DFT results

* Pt3Sb (I4/mmm, #139): r²SCAN cell volume per atom 16.8 Å³/atom